{"formula": "Hf3VC3N", "sg": "#160", "xc": "optB86b-vdW", "density of states within about 0.2 eV of the Fermi level [states/eV per atom]": 0.217}
{"formula": "AsS2", "sg": "#194", "xc": "HSE12s", "density of states within about 0.2 eV of the Fermi level [states/eV per atom]": 0.459}
{"formula": "Ca2TiRh3", "sg": "#166", "xc": "DFT (LDA)", "density of states within about 0.2 eV of the Fermi level [states/eV per atom]": 0.810}
{"formula": "Cs3In3As2", "sg": "#166", "xc": "DFT-r2SCAN", "density of states within about 0.2 eV of the Fermi level [states/eV per atom]": 1.151}
{"formula": "MgY3Sn2", "sg": "#123", "xc": "vdW-DF-cx", "density of states within about 0.2 eV of the Fermi level [states/eV per atom]": 0.685}
{"formula": "Co4Ni4N", "sg": "#139", "xc": "PBEsol+SOC", "density of states within about 0.2 eV of the Fermi level [states/eV per atom]": 1.423, "largest spin moment on one atom [μB]": 1.228, "largest orbital moment on one atom, in size [μB]": 0.063}
{"formula": "NiRhTe", "sg": "#216", "xc": "PBEsol+SOC", "density of states within about 0.2 eV of the Fermi level [states/eV per atom]": 1.051}
{"formula": "B2 PdAl", "sg": "Pm-3m", "case": "-0.5% uniaxial strain along [111]", "xc": "rev-vdW-DF2", "density of states within about 0.2 eV of the Fermi level [states/eV per atom]": 0.316, "mean Fermi velocity [10⁵ m/s]": 10.52, "energy relative to the unstrained cell [meV/atom]": 0.260, "uniaxial stress, positive in tension [GPa]": -1.153}
{"formula": "Ni2Pd2In5Bi", "sg": "#156", "xc": "r²SCAN+rVV10", "density of states within about 0.2 eV of the Fermi level [states/eV per atom]": 0.391}
{"formula": "LuNiIn2", "sg": "#63", "xc": "r²SCAN+rVV10", "density of states within about 0.2 eV of the Fermi level [states/eV per atom]": 0.394}
{"formula": "Ir2AgCu3Al2", "sg": "#160", "case": "(0001) plane strained biaxially by -1%", "xc": "mBEEF", "density of states within about 0.2 eV of the Fermi level [states/eV per atom]": 0.421}
{"formula": "Fe2Pt2Ni5", "sg": "#12", "xc": "DFT-r2SCAN", "density of states within about 0.2 eV of the Fermi level [states/eV per atom]": 0.821, "spin polarisation near the Fermi level [%]": -64.30, "largest spin moment on one atom [μB]": 3.067}
{"formula": "Sc3Cu2Li", "sg": "P4/mmm", "xc": "DFT (LDA)", "density of states within about 0.2 eV of the Fermi level [states/eV per atom]": 0.860}
{"formula": "dimolybdenum carbide", "sg": "#162", "xc": "DFT (LDA)", "density of states within about 0.2 eV of the Fermi level [states/eV per atom]": 0.662}
{"formula": "Nb2NiPt", "sg": "P2/m", "xc": "DFT-PBEsol", "density of states within about 0.2 eV of the Fermi level [states/eV per atom]": 0.953}
{"formula": "Sc6In2N", "sg": "#225", "case": "(111) plane strained biaxially by +3%", "xc": "DFT-r2SCAN", "density of states within about 0.2 eV of the Fermi level [states/eV per atom]": 1.018, "energy relative to the unstrained cell [meV/atom]": 19.57, "mean in-plane stress, positive in tension [GPa]": 4.987}